{"formula": "CdSc4Sb4Se", "sg": "No. 160", "case": "at the lattice parameters of CdAl4Sb4Se", "xc": "DFT-PBEsol", "hole mass (harmonic mean over directions) [m_e]": 1.468}
{"formula": "Co3Ni", "sg": "No. 187", "xc": "WC", "density of states within about 0.2 eV of the Fermi level [states/eV per atom]": 0.965, "mean Fermi velocity [10⁵ m/s]": 3.031, "spin polarisation near the Fermi level [%]": -67.17, "largest spin moment on one atom [μB]": 1.643, "orbital moment of the most magnetic element [μB]": 0.079}